With r2SCAN, we obtain for Cu2SnO3 (C2/m) a bulk modulus of 131 GPa.

Calculations on BaBe2Si2O7 (Pmn21) with r2SCAN yield a bulk modulus of 93 GPa.

With r2SCAN, we obtain for ordered Hf0.5Zr0.5O (P31m) a bulk modulus of 217 GPa.

With r2SCAN, we obtain for Rh2BeGe (Fm-3m) a bulk modulus of 230 GPa.